Computed values

TASK run on tetragonal LiO (lithium peroxide) (P4₂/mnm, No. 136), neutral H interstitial, 32-atom cell (remark: doubtful) finished: net spin moment of the cell = 0.134 μB, largest spin moment on one atom = 0.180 μB
optB88-vdW run on TiS3 (P21/m), Ir substituting for S (site 2 of 3), 1 in 24 (remark: doubtful: the moment doesn't fit the electron count, so bands are partly filled on this k-mesh) finished: net spin moment of the cell = 0.875 μB, largest spin moment on one atom = 0.401 μB
DFT-PBEsol run on AgCd2GaS4 (Pmn21), Ti substituting for Ga, 1 in 4 finished: net spin moment of the cell = 0.926 μB, largest spin moment on one atom = 0.665 μB
DFT (LDA) run on rhombohedral O4 Sc2 Zn1 (R3m, No. 160), neutral Zn on the Sc site (4-fold site), 28-atom cell finished: net spin moment of the cell = 0.986 μB, largest spin moment on one atom = 0.117 μB
MS-B86bl run on BaAl2O4 (P6322), As substituting for O (5-fold site), 12.5% As finished: net spin moment of the cell = 1 μB, largest spin moment on one atom = 0.362 μB
DFT-r2SCAN run on stannite CZTSe, Cr-for-Cu substitution, 1 in 8 (remark: doubtful: the moment doesn't fit the electron count, so bands are partly filled on this k-mesh) finished: net spin moment of the cell = 4.63 μB, largest spin moment on one atom = 3.834 μB
DFT-r2SCAN run on cubic Al1 Co1 Mn2 (F4̄3m, No. 216), Sb-for-Co substitution, 1 in 8 (remark: doubtful: the moment doesn't fit the electron count, so bands are partly filled on this k-mesh) finished: net spin moment of the cell = 69.33 μB, largest spin moment on one atom = 3.907 μB
DFT-r2SCAN run on monoclinic Ag1 As1 Ge1 O5 (C2/c, No. 15), neutral Ag-site vacancy, 32-atom cell finished: net spin moment of the cell = 1 μB, largest spin moment on one atom = 0.196 μB
DFT-r2SCAN run on trigonal Ba1 Cu1 I1 O6 (P312, No. 149), neutral Cu-site vacancy, 54-atom cell finished: net spin moment of the cell = 7 μB, largest spin moment on one atom = 1.006 μB
PBEsol+SOC run on monoclinic Fr2 Te2 Zn1 (C2/c, No. 15), neutral H interstitial, 30-atom cell finished: net spin moment of the cell = 0.965 μB, largest orbital moment on one atom, in size = 0.007 μB
DFT-r2SCAN run on tetragonal Ag1 Pt9 V2 (P4/mmm, No. 123), Au-for-Pt substitution (site 1 of 4), 1 in 18 (remark: doubtful) finished: net spin moment of the cell = 4.092 μB
MS-B86bl run on monoclinic Au1 I4 O12 Rb1 (C2, No. 5), neutral I-site vacancy (site 2 of 2), 36-atom cell finished: net spin moment of the cell = 1 μB, largest spin moment on one atom = 0.389 μB
DFT (LDA) run on monoclinic InVO4 (C2/m), Ir substituting for V (site 1 of 2), 1 in 4 finished: net spin moment of the cell = 2 μB, largest spin moment on one atom = 0.981 μB
SCAN run on cubic Bi1 In1 Mg1 (F4̄3m, No. 216), neutral interstitial Mg, 24-atom cell (remark: doubtful: the moment doesn't fit the electron count, so bands are partly filled on this k-mesh) finished: net spin moment of the cell = 0.555 μB, largest spin moment on one atom = 0.018 μB
WC run on trigonal As1 In4 P3 (P3m1, No. 156), Sn-for-In substitution (site 4 of 8), 1 in 24 (remark: doubtful) finished: net spin moment of the cell = 0.224 μB, largest spin moment on one atom = 0.027 μB
DFT-r2SCAN run on triclinic Cu2 S1 Se1 Te1 Zr1 (P1̄, No. 2), neutral Cu on the S site, 24-atom cell finished: net spin moment of the cell = 1 μB, largest spin moment on one atom = 0.183 μB